DFT results

When rhombohedral Sr2AuO2Br (R-3m) (using the Sr2AuO2Cl cell parameters) is calculated with r2SCANh, the calculated band gap is 3.56 eV.